- MgO (Fm-3m), Rh on Mg's site, charge 0, spin 1/2, about D4h symmetry, nucleus: Rh with 6 O at 2.12 to 2.28 Å, part of the defect and with the most spin: r²SCAN on HSE06 geometries net unpaired spin inside the atomic Voronoi polyhedron 0.778 electrons
- amorphous Ga-Zn oxide (Ga:Zn = 5:1), defect-free: r²SCAN (remark: such values missed their lab check; a learned potential made the glass) ¹⁷O NMR quadrupolar coupling C_Q (mean absolute value, averaged over 8 melt-quench models) 4.94 MHz, smallest site-averaged ¹⁷O C_Q magnitude among 8 quenched models 4.76 MHz, upper end of the range of mean ¹⁷O C_Q magnitudes across 8 quenched samples 5.22 MHz, sample-to-sample 1σ of the mean ¹⁷O quadrupolar coupling strength C_Q, 8 quenched samples 0.17 MHz, average absolute ⁶⁷Zn quadrupole coupling constant C_Q over 8 quenched models 20.8 MHz, minimum mean magnitude of the ⁶⁷Zn nuclear quadrupole coupling constant C_Q over 8 quenched samples 17.8 MHz
- a single W adatom at a close-packed step of Ir(100): transition-state theory on RPBE with r²SCAN+rVV10's prefactor (remark: the same calculation in r2SCAN+rVV10 missed its lab check on barriers; the adatom is metastable, as it's lower once it enters or rearranges the surface) hopping rate per path along the step edge, at its foot, at 25 °C 3.5e-08 s⁻¹, hopping rate per path along the step edge, at its foot, at 100 °C 0.00037 s⁻¹, hopping rate per path along the step edge, at its foot, at 250 °C 15 s⁻¹, hopping rate per path along the step edge, at its foot, at 400 °C 5100 s⁻¹
- amorphous indium-gallium oxide (3:1 In:Ga), O atom (bonded to 2 In and 1 Ga; 3.05 Å from the defect) at interstitial H (charge -1; as H on metal; nearest metals In at 1.7 Å, In at 2.0 Å, In at 3.0 Å, In at 3.3 Å and In at 3.4 Å): LAK on r²SCAN geometries (remark: such values missed their lab check; a learned potential made the glass; usually not the lowest form at this charge) ¹⁷O quadrupolar coupling constant C_Q 4.42 MHz
- GaN(10-10), with one NH2 on each top Ga and one H on each top N, O atom (bonded to Mo; accepting an H bond from N; one of 2 alike) of intact adsorbed MoO2Cl2, coverage 1.01 per nm²: r²SCAN ΔSCF on r²SCAN+rVV10 geometries (remark: its lab check passed, but had no case like this; less sure, as electrons probably drifted into a level that the hole pulls down) E_B(O 1s) (adsorbate-free surface E_vac = 0, calibrated to one experimental line) 534.77 eV
- alpha-quartz GeO2 (P3121), F–vacancy complex (F_{O}–V_{Ge}), charge 0, spin 1/2, about C1 symmetry, nucleus: F with 1 Ge at 1.71 Å, part of the defect, 2.91 Å from the atom with the most spin: r²SCAN on HSE06 geometries net unpaired spin inside the atomic Voronoi polyhedron 0.000 electrons
- ordered Hf0.5Zr0.5O2 (Pc), F–W complex (F_{O}–W_{Hf}), polar orthorhombic phase, Hf and Zr in alternate (001) planes, charge 0, spin 3/2, on the O site with 2 Hf and 1 Zr at a mean 2.11 Å, about C1 symmetry, nucleus: F with 1 W at 2.20 Å, 1 Zr at 2.28 Å, 1 Hf at 2.32 Å and 1 O at 2.52 Å, part of the defect, 2.2 Å from the atom with the most spin: r²SCAN on HSE06 geometries (remark: in a test radical the isotropic part was over 25% off the all-electron value) ¹⁹F isotropic hyperfine interaction A_iso 29.8 MHz, anisotropic ¹⁹F hyperfine constant b (A∥ = a + 2b) 8.15 MHz
- hydroxylated α-Al2O3(0001), with 15.3 bridging OH per nm², loss peak (mostly the antisymmetric deformation of CH3 bonded to Si) in the infrared difference spectrum (after less before, reacting groups only, field normal to the surface, 20 cm-1 line width) of the step O-SiMe3* + AlMe3 → O-AlMe2* + SiMe4 (earlier: SiMe3(NMe2) binds at O-H and loses NMe2 as HNMe2), 1.4 nm² cell: r²SCAN+rVV10 (remark: such values missed their lab check in r2SCAN+rVV10; the product may have lower forms) harmonic frequency 1490 cm-1
- Cl adatom on Co/Si-terminated CoSi(100) with 4.3 PF3 per nm² preadsorbed, A = 1.17 nm²: rev-vdW-DF2 sum of net atomic Bader charges over the adsorbate -0.62 e, work function shift upon adsorption 0.03 eV, upper end of the adsorbate's harmonic vibrational spectrum 263 cm-1
- amorphous In-Ga oxide (In:Ga = 1:5), O atom (bonded to 4 Ga; 2.68 Å from the defect) at an O vacancy (charge 0; the missing O was bonded to 1 In and 2 Ga; nearest metals Ga at 1.4 Å, In at 2.0 Å, Ga at 2.7 Å, Ga at 2.9 Å and Ga at 3.3 Å): r²SCAN (remark: such values missed their lab check; a learned potential made the glass; the sign means little, as η is near 1) ¹⁷O quadrupolar coupling constant C_Q -2.60 MHz, electric-field-gradient (EFG) asymmetry η 0.97
- individual Zr atom on the (100) surface of Au: r²SCAN+rVV10 closest Au separation at the diffusion saddle point (lowest-barrier hop) 2.51 angstrom, h_TS of the easiest hop (zero at the clean surface's outermost atom) 1.55 angstrom, net atomic charge from Bader analysis at the saddle of the easiest hop 1.52 e, adatom spin moment magnitude (Hirshfeld) at the lowest-barrier hopping saddle point 0.82 μ_B
- CF4* on Pt(111): r²SCAN+rVV10//rev-vdW-DF2 (remark: the same calculation in rev-vdW-DF2 missed its lab check on binding energies) ΔG_ads (harmonic approximation, 200 °C, 10 Pa) 0.79 eV, ΔG_ads (harmonic approximation, 300 °C, 10 Pa) 0.99 eV, ΔG_ads (harmonic approximation, 400 °C, 10 Pa) 1.19 eV
- clean AlN(10-10), N atom (in C5H16NSi2; bonded to H and 2 Si, and to Al of the surface) of reacted SiMe3(NHSiMe3) (split into C5H16NSi2 (on Al and N) and CH3 (on Al)), adsorbate coverage of 0.59 per nm²: PBEsol ΔSCF on r²SCAN+rVV10 geometries (remark: not checked against measurements; other products may be lower) ΔBE(N 1s) relative to N bonded to H and 2 Si in gas-phase SiMe3(NHSiMe3) 0.82 eV
- rutile GeO2:H (P42/mnm) with H_O on 3.12% of O sites, 2.2×10²¹ cm⁻³, periodic dopants in the neutral charge state, lattice vectors of the r2SCAN-relaxed undoped host, spin-orbit effects omitted: TASK on r²SCAN geometries (remark: not checked against measurements; its carriers are neither clearly free nor bound) host-core-aligned shift of the valence band maximum (VBM) with doping -0.097 eV, unfolded spectral weight of the valence band maximum 94 %, percentage contribution of hydrogen to the valence band maximum (VBM) 0.0 %, host-core-aligned shift of the conduction band minimum (CBM) with doping 0.309 eV, Bloch spectral weight of the CB edge 93 %, H character of the CBM 1.9 %
- OH-terminated amorphous InGaZnO4 (6.9 OH nm⁻²), band of the bend of OH bonded to Ga and In (the 3rd highest in wavenumber of 4 such; one mode per cell) at the reacting site before the step O-SiH2(NEt2)* + H2O → O-SiH2(OH)* + HNEt2 (earlier: SiH2(NEt2)2 binds at O-H and loses NEt2 as HNEt2), simulation cell of 1.2 nm²: rev-vdW-DF2 (remark: such values missed their lab check in r2SCAN+rVV10; one small patch, and a learned potential made the glass) harmonic frequency 795 cm-1
- clean NiAl(110) surface, ordered monolayer of the carboxylic acid C13H26O2 (R-COOH → RCOO* + ½ H2, R = dodecyl), Γ = 3.46 molecules nm⁻², 2/cell: rev-vdW-DF2 (remark: this kind of calculation missed its lab check; such tilts were far too large) tail tilt ⟨θ⟩ from the surface normal 52 degrees